Computed values

Task: estimate the r2SCAN+rVV10 result for the (0001) surface of Zr2N2Te in P63/mmc.
Answer: surface energy 0.94 J/m2

Q: What does r2SCAN+rVV10 give for Sr₃Bi₄O₉ (strontium bismuth oxide) in P1, No. 1?
A: The volume is 18.4 Å³/atom.

Task: estimate the r2SCAN+rVV10 result for the (011) surface plane of IrPtB (iridium platinum boride) in Pnma, No. 62.
Answer: surface energy 2.12 J/m2

Task: estimate the r2SCAN result for intermetallic Ni₂Pd₄Pt₃ in Cmmm, No. 65.
Answer: bulk modulus 213 GPa

Task: estimate the r2SCAN+rVV10 result for the (10-17) surface plane of KLaTe₂ (potassium lanthanum telluride) in R-3m, No. 166.
Answer: surface energy 0.44 J/m2

Q: What does r2SCAN+rVV10 give for LiSr₁₀Au₃O₁₅ (lithium strontium gold oxide) in Cm, No. 8?
A: The shear modulus is 49 GPa and the Young's modulus is 124 GPa.

Task: estimate the r2SCAN result for SrCa2GeS4 in P21/c.
Answer: shear modulus 18 GPa and Young's modulus 47 GPa

Q: What does r2SCAN give for TiTcSi (titanium technetium silicide) in P-62m, No. 189?
A: The volume is 14.2 Å³/atom.